the gas-phase dissociation SnMe3(NEt2) → SnMe2(NEt2) + CH3 by r²SCAN-D4//ωB97X-D3(BJ) (remark: not checked against measurements) → bond dissociation energy at 0 K 2.48 eV
bare W(110) surface, intact adsorbed acetone, areal coverage of 0.88 per square nanometer by r²SCAN on r²SCAN+rVV10 geometries → work function with the adsorbate 4.28 eV
HNMe2 adsorbed on α-cristobalite SiO2(101) with 4.9 single silanols per nm², adsorbed as the whole molecule, 0.61 per square nanometre by ωB97M-V//r²SCAN+rVV10 (remark: the same calculation in r2SCAN+rVV10 missed its lab check) → adsorption energy (negative if bound) -0.80 eV
Si(001)-2×1 surface without adsorbates, band of the bend of SiH bonded to three Si (2 modes per cell) at the reacting site after the step SbH3(g) → SbH2* + H* (at the two atoms of one dimer (bare Si and bare Si)), cell area 2.4 nm² by r²SCAN+rVV10 (remark: not checked against measurements; this method's intensities are noisy on Si and Ge, and weak ones by twofold or more; the product may have lower forms) → infrared intensity (per cell, field normal to the surface) 1.1 km/mol
cubic diamond (carbon), substitutional Ir (Ir_C), lowest-energy structure taken separately for each charge by HSE → change in formation energy at a hydrostatic volume change of -1.5% (charge -1, Fermi level at the valence band top) 628 meV, change in formation energy at a hydrostatic volume change of +1.5% (charge -1, Fermi level at the valence band top) -612 meV, change in formation energy at -2% biaxial strain in the (001) plane in the most favourable orientation (charge -1, Fermi level at the valence band top) 1261 meV, change in formation energy at -1% strain under uniaxial stress along [110] in the most favourable orientation (charge -1, Fermi level at the valence band top) 254 meV, change in formation energy at +1% strain under uniaxial stress along [110] in the most favourable orientation (charge -1, Fermi level at the valence band top) -512 meV
aqueous-phase reaction in which the HO2⁻ anion oxidizes the Si-H bond of a SiH(SiH3)2-H cluster used to model silicon, 1 further explicit water, etchant at 1 mol/L, multistep oxidation by PBE0-D3(BJ)/SMD//B3LYP-D4 (remark: this method missed its lab check; with so few waters the separated reactants lie too high, so the etchant seems too reactive) → Gibbs energy barrier at 25 °C (largest rise from the reactants or any minimum reached first) 55.4 kJ/mol, log10 of the Eyring rate per bond in s⁻¹ (25 °C, 1 mol/L of etchant) 3.1
p(2×2) asymmetric-dimer reconstruction of clean Ge(100), C atom (in C2H5; bonded to 3 H and C) of reacted ZnEt2 (split into C2H5Zn (on Ge) and C2H5 (on Ge)), areal coverage of 0.78 per square nanometer by r²SCAN+rVV10 (remark: other products may be lower) → bond length C-H 1.09 Å, bond length C-C 1.52 Å, height above the adsorbate-free surface's top heavy atom 1.3 Å
ligand redistribution RuCl4(g) + BH3(g) → RuHCl3(g) + BH2Cl(g) by transition-state theory with Eckart tunneling on ωB97M-V//ωB97X-D3(BJ) (remark: not checked against measurements; in ωB97M-V at 300 °C it's limited by collisions, so only an upper bound; a ground state's spin is unsure; overstated, as the saddle lies below the reactants) → log10 of the reaction probability per collision (100 °C, high-pressure limit) 0.0, log10 of the reaction probability per collision (200 °C, high-pressure limit) 0.0, log10 of the reaction probability per collision (300 °C, high-pressure limit) 0.0, log10 of the reaction probability per collision (400 °C, high-pressure limit) 0.0
clean Mo(110) compared with amorphous SiO2 with an OH density of 4.1 nm⁻², initial uptake of Mo(CO)6 after the inhibitor butylamine (100 Pa; a layer with a one-molecule gap in each cell wherever it stays), precursor pressure of 10 Pa by transition-state theory on rev-vdW-DF2//r²SCAN+rVV10 (no better than guessing on published processes) (remark: this method missed its lab check on sticking probabilities; first steps on ideal surfaces, not a film's selectivity; one patch of a glass that a learned potential made; the slab has a lower form; this approach missed its lab check on selectivity) → log10 of the uptake rate on Mo(110) over that on SiO2 (150 °C) -12.1
gaseous NiF3, name: nickel trifluoride by binary-encounter-Bethe (BEB) theory on Hartree-Fock orbitals with an ωB97M-V threshold (remark: not checked against measurements; its ionization threshold is unsure; Hartree-Fock's electronic state may differ from DFT's) → peak total electron-impact ionization cross section 5.36 Å², electron energy at the peak of the ionization cross section 130 eV
non-crystalline SiCN hydrogenated to 21 at.% H (cell formula Si46N32C26H28), one CH4 molecule, static structure, most stable location in one simulation box, center-to-nearest-atom distance in undisturbed glass: 2.16 Å, shortest H···H contact: 1.79 Å by r²SCAN+rVV10 (remark: the glass is a bond-switching model; for the intact gas, which may also react with the glass) → Bader charge of the molecule -0.02 e, longest bond length in the molecule 1.089 Å, largest displacement of an atom of the glass 0.25 Å, strain energy of the glass 0.08 eV
α-In2Se3-type monolayer of Ga2Se3 in its polar form, the polar form is taken with its fourfold metal below and sixfold above, doped by two symmetric gates, carriers at 300 K, atoms held fixed by DFT-LDA (remark: not checked against measurements; rough if the carriers fill a light pocket) → Fermi level minus the valence band maximum with 10×10¹³ holes per cm² -70 meV, Fermi level minus the valence band maximum with 3×10¹³ holes per cm² -4 meV, Fermi level minus the valence band maximum with 1×10¹³ holes per cm² 34 meV, Fermi level minus the conduction band minimum with 1×10¹³ electrons per cm² 51 meV, Fermi level minus the conduction band minimum with 3×10¹³ electrons per cm² 117 meV
(2×2)-O_hcp/Ru(0001) at θ_O = 0.25, surface O atom (bonded to Ru, and to C of the adsorbate; 0.8 Å above the adsorbate-free surface's top heavy atom) beside reacted PhSH (split into C6H5S (on O and Ru) and H (on Ru)), areal coverage of 0.99 per square nanometer by r²SCAN on r²SCAN+rVV10 geometries (remark: other products may be lower) → Bader charge of O (ground state) -1.04 e, Bader charge of O (with the core hole, counting its charge) -0.69 e
Mo(321) with adsorbed Mo(CO)2(NO) by rev-vdW-DF2 (remark: this method missed its lab check; some starts fell apart, so it may be short-lived) → formation energy (against Mo(s), CH4(g), H2O(g), NH3(g) and H2(g)) 1.61 eV
tetragonal (P42/nmc) ZrO2 with La on 12.5% of the cation sites and compensating vacancies on 3.12% of the O sites, with the dopants filling adjacent cation planes in turn, normal to the polar phase's a axis, no external stress, supercell composition Zr28La4O62 by GGA-PBEsol (remark: the same calculation in r2SCAN+rVV10 missed its lab check; the tetragonal cell is distorted, and is tetragonal only on average; the cell is held, and may deform if free; functionals disagree widely) → mean static permittivity (at fixed strain) 66.2, lowest principal static permittivity (at fixed strain) 34.3, middle principal static permittivity (at fixed strain) 39.4, highest principal static permittivity (at fixed strain) 124.8
the aqueous cleavage of the Si-C bond of Si(OH)3-CH=CH2 (a cluster model of a low-k film, as made or after a plasma) by water, 3 further explicit waters, in pure water, direct path with no adduct by PBE0-D3(BJ)/SMD//B3LYP-D4 (remark: this method missed its lab check; the change with temperature is unreliable; a lower path may exist) → log10 of the Eyring rate per bond in s⁻¹ (80 °C, in pure water) -12.1, log10 of the Eyring rate per bond in s⁻¹ (160 °C, in pure water) -9.1